Calculated properties

compound & symmetry & case & method & result \\
\hline
cuspidine-type Y4Si2O7N2 & - & - & r2SCAN+U, at the ground state's structure & Ce(III) 5d level depth below EC (est.) 0.62 eV \\
Ga7Co16Hf6 & Fm-3m & elements: metals & r2SCAN meta-GGA & E_form of the lowest-energy stoichiometric antisite pair 0.64 eV \\
Ru7Ti4As6 (110) & Im-3m & - & r2SCAN meta-GGA & γ_surf 1.7 J/m2 \\
Zn3MgTeS3 & Cmc21 & - & HSE06 hybrid DFT & theoretical band-gap energy 3.0 eV \\
K19BaO(CN2)8F3 & Cm & - & derived from HSE06, and from the study of self-trapping (r2SCAN+rVV10, with the carrier's self-interaction removed), with any spin-orbit correction & theoretical energy gap, corrected for any spin-orbit coupling, minus the depth of the self-trapped hole (STH) state measured from the VBM 2.39 eV \\
Co3HfB2 (11-21) & P6/mmm & spin polarisation off & r2SCAN meta-GGA & work function φ 4.8 eV \\
W2Nb7CsSi18N36 & P-6m2 & - & r2SCAN meta-GGA & theoretical band-gap energy 0.2 eV \\
Ti2Cs2O5 & C2/m & - & r2SCAN+U+rVV10 & magnetic moment per atom 0.0 μB per atom \\
In2KCsF6 & Pmn21 & - & HSE06 hybrid DFT & theoretical band-gap energy 4.3 eV \\
VKF6 & Ia-3 & - & r2SCAN meta-GGA & magnetic moment per atom 0.0 μB per atom \\
Pd2YSi (101) & Pnma & - & r2SCAN meta-GGA & work function φ 3.1 eV \\
Ag2SrSiS4 & I-42m & face: (0 0 1) & r2SCAN+rVV10 & area fraction of {001} facets in the Wulff shape 17 % \\